Si0.5Ge0.5(100)-(2×1), with one F on each dimer atom, etch step (*Si)SiF3 + F(g) → *Si• + SiF4(g) (F• breaking the last Si-Si back bond; once the site has reacted with 2 F2), at a site where one Si atom starts bonded to F at 1.56, F at 1.58, F at 1.59, Si at 2.34 Å, 1.22 nm² cell; r2SCAN+rVV10 (remark: this method missed its lab check on barriers; its electronic state is in doubt; no saddle was found; one random arrangement of the alloy; semilocal DFT tends to lower or remove radicals' barriers); overall barrier (largest rise from any state to a later one, desorption included) 0.55 eV